Simulation summary

Q: What does rev-vdW-DF2//r2SCAN+rVV10 give for (0001)-oriented α-quartz SiO2 taken from a bare surface of siloxane bridges to a loading of 7.0 adsorbed HBr per nm² (surface area of 1.44 nm² per cell) (remark: a rebuilt layer, which a real surface needn't reach)?
A: The vacuum-level shift ΔE_vac from the unmodified surface, with the slab-interior potential as reference is -0.58 eV.